According to r2SCAN+rVV10, a surface Ru atom (bonded to 3 H and 9 Ru, and to I of the adsorbate; 0.1 Å above the adsorbate-free surface's top heavy atom; one of 3 alike) beside reacted SiI4 (split into I3Si (on Ru) and I (on Ru)) on Ru(0001), with a full layer of H in fcc hollows (coverage 0.99 per nm²) (remark: other products may be lower) has a shortest bond length Ru-H of 1.86 Å, a longest bond length Ru-H of 1.87 Å, a shortest bond length Ru-Ru of 2.65 Å, a longest bond length Ru-Ru of 2.75 Å and a bond length Ru-I (to the adsorbate) of 2.76 Å. According to r2SCAN ΔSCF, a metal with a share of the trapped electrons at an O vacancy holding one H (charge -1; with two electrons trapped on metals) in amorphous In2O3 (remark: not checked against measurements; a learned potential made the glass; most sites may ionize in a larger cell; some sites include a lasting rearrangement of the glass; most sites are probably less stable than at charge +1) has a scatter (1σ) of the core-level In 3d binding-energy shift (over 5 sites where that is In) of 0.22 eV. At the ωB97M-V/SMD//B3LYP-D4 level, the second transition state in the aqueous cleavage of the Ti-N bond of Ti(OH)3-NHTi(OH)3 (a cluster model of the oxidised surface of a nitride of Ti) by H2PO4⁻ (3 further explicit waters, etchant at 1 mol/L, a path on which the metal first binds the new group; at this point: Ti-N breaks) shows a Ti-N Wiberg bond order (bond to the leaving group) of 0.04, an intrinsic atomic orbital charge on the central Ti of 1.52 e and an intrinsic atomic orbital charge on the leaving N of -0.91 e. According to ωB97M-V/SMD//B3LYP-D4 with no outer waters, the formation of [ReO2(O2)(OH)(H2O)] and H2O from [ReO3(OH)(H2O)] and H2O2 in aqueous solution (ligand, in any protonation state: peroxide) (remark: not checked against measurements, and ωB97M-V/SMD's mean absolute error on binding constants is 8.1 log units) has a log10 of the equilibrium constant at 25 °C of -3.9 and a standard Gibbs energy of reaction at 25 °C of 22.5 kJ/mol. At the ωB97M-V/C-PCM//B3LYP-D4 level, the aqueous cleavage of the Si-H bond of Si(GeH3)3-H (a cluster model of SiGe) by water (3 further explicit waters, in pure water, associative path) (remark: this method missed its lab check) shows a Gibbs energy of the reactant complex relative to the separated reactants (25 °C) of 36.5 kJ/mol, a Gibbs energy of the intermediate relative to the separated reactants (adduct, 25 °C) of 124.1 kJ/mol, a Gibbs energy of the second transition state relative to the separated reactants (Si-H breaks and 2 H transfers, 25 °C) of 151.4 kJ/mol and a Gibbs energy of the product complex relative to the separated reactants (25 °C) of -21.5 kJ/mol. According to RPBE on r2SCAN geometries, a recoiling N atom in Si2N2O (sinoite structure, axes c < b < a, bonded to 3 Si, 200-atom cell at 0 K, kicked along [0.34 0.45 -1], 51° from pointing at a bonded neighbour, on a line that passes 1.3 Å from the Si atom 1.1 Å ahead, one trajectory after a recoil of 17.2 eV) (remark: not checked against measurements) has an energy stored in the relaxed damage of 9.04 eV. According to r²SCAN, a S–Ga defect pair (S_O–Ga_i) in β-Ga2O3 in C2/m (charge +1, on the Ga site with 6 O at 1.94 to 2.08 Å and the O site with 3 Ga at 1.84 to 1.94 Å, atom: Ga with 3 O at 1.95 to 2.01 Å, 1 Ga at 2.23 Å and 1 S at 2.31 Å, part of the defect) has a Bader charge of Ga (ground state) of 1.29 e. At the PBEsol on HSE06 geometries level, an Al monovacancy (V_Al) in theta-Al2O3 in C2/m (charge -1, spin 1, on the Al site with 4 O at a mean 1.77 Å, about C2h symmetry, nucleus: Al with 4 O at 1.73 to 1.80 Å, 3.2 Å from the atom with the most spin, mean of 2 alike) (remark: the isotropic part lacks core polarization) shows an isotropic ²⁷Al hyperfine coupling a of -0.54 MHz and an axial ²⁷Al hyperfine coupling b (A∥ = a + 2b) of 0.24 MHz.